TaCuRb2Te4 (space group #70), temperature: 600, bands: hse06, carriers: electrons, doping: 19 by perturbation theory (r2SCAN) => ε_∞ used in AMSET 5.6
Ga4GeSb2Te (space group #121) by perturbation theory (r2SCAN) => ε_∞ used in AMSET 14.8